DFT results

Calculations on TaIrZn (space group #44) with PBEsol yield a formation energy from the elements of -0.33 eV per atom. Calculations on AgAu5Ga2 (space group I4/mmm) with HSE06 (remark: doubtful: it relaxed to a cell whose proportions differ from the given one's by over 8%) yield a formation energy from the elements of -0.07 eV per atom. With PBEsol, we obtain for YSn3As4 (space group Pm-3m) a formation energy from the elements of -0.40 eV per atom. With HSE06, we obtain for ScTi₂Ga₄ (space group #139) (remark: doubtful: it includes the strain energy of another functional's geometry) a formation energy from the elements of -0.58 eV per atom. With rVV10, we obtain for Mo2SSeTe2 (space group R3m) a formation energy from the elements of -0.44 eV per atom. Calculations on ordered HgSe₀.₅S₀.₅ (space group #12) with PET-OMat-S (machine-learned potential) yield a formation energy from the elements of -0.06 eV per atom. With PET-MAD-S 1.6 (machine-learned potential), we obtain for TiPtCu (space group #129) a formation energy from the elements of -0.60 eV per atom. Calculations on KLaTi₂O₆ (space group #44) with LDA (remark: doubtful: it includes the strain energy of another functional's geometry) yield a formation energy from the elements of -3.39 eV per atom. With HSE06, we obtain for CaAl2S4 (space group I422) a formation energy from the elements of -1.54 eV per atom. Calculations on SrLu₂Se₄ (space group #227) with r2SCAN yield a formation energy from the elements of -2.10 eV per atom. Calculations on Ba₂SiO₄ (space group #70) with HSE06 yield a formation energy from the elements of -3.02 eV per atom. When Ba2SiO4 (Pnma) is measured, the formation enthalpy is -544.8 kcal/mol. With LDA, we obtain for CuS2Cl (space group C2221) a formation energy from the elements of -0.47 eV per atom. Calculations on AgInSTe (space group #24) with PET-MAD-S 1.6 (machine-learned potential) yield a formation energy from the elements of -0.46 eV per atom. Calculations on ordered K₁.₅Li₀.₅O (space group #224) with LDA yield a formation energy from the elements of -1.38 eV per atom. Calculations on Li₂MgGeSeS₃ (space group #1) with PBEsol yield a formation energy from the elements of -1.01 eV per atom. Calculations on K₂AuF (space group #166) with SevenNet-l3i5 (machine-learned potential) yield a formation energy from the elements of -1.45 eV per atom. Calculations on HfRhCuSi₂ (space group #119) with TM yield a formation energy from the elements of -0.76 eV per atom. Calculations on Pb₃SnTe₄ (space group #166) with PET-OMAD-S (machine-learned potential) yield a formation energy from the elements of -0.35 eV per atom. With PBEsol, we obtain for In2Al2PSb3 (space group Pmm2) a formation energy from the elements of -0.12 eV per atom. With PET-OMat-S (machine-learned potential), we obtain for CuIrSiS₄ (space group #74) a formation energy from the elements of -0.53 eV per atom. Calculations on Ba₂YSbO₆ (space group #148) with SevenNet-l3i5+D3(BJ) (machine-learned potential) yield a formation energy from the elements of -2.79 eV per atom. Calculations on W₅Ti₃ (space group #115) with HSE06 yield a formation energy from the elements of 0.10 eV per atom. With r2SCAN, we obtain for La₂CuAuZn₄SnGe (space group #38) a formation energy from the elements of -0.55 eV per atom. With r²SCAN+SOC, we obtain for V₃Zn₆Al₂Ga (space group #12) a formation energy from the elements of -0.19 eV per atom. Calculations on ordered Mg₀.₂Cd₀.₈Te₀.₂S₀.₈ (space group #44) with BEEF-vdW yield a formation energy from the elements of -0.75 eV per atom. With PET-MAD-S 1.6 (machine-learned potential), we obtain for SrMg₂AsP (space group #164) (SL with (m, n) = (2, 2)) a formation energy from the elements of -1.16 eV per atom. Calculations on CsSrCO3F (space group P-6m2) with RPA@r²SCAN yield a formation energy from the elements of -2.60 eV per atom. Calculations on InGa2AlP4 (space group R3m) with r²SCAN+D3(BJ)-ATM (remark: doubtful: it includes the strain energy of another functional's geometry) yield a formation energy from the elements of -0.51 eV per atom. Calculations on YWO4 (space group Cmmm) with LDA yield a formation energy from the elements of -2.98 eV per atom. With r2SCAN, we obtain for MoPt₂Co (space group #123) a formation energy from the elements of -0.23 eV per atom. With MACE-MPA-0 (machine-learned potential), we obtain for Ti₂MoVN₄ (space group #156) a formation energy from the elements of -1.11 eV per atom. Calculations on ScCuSe₂ (space group #166) with SCAN (remark: doubtful: it includes the strain energy of another functional's geometry) yield a formation energy from the elements of -1.14 eV per atom.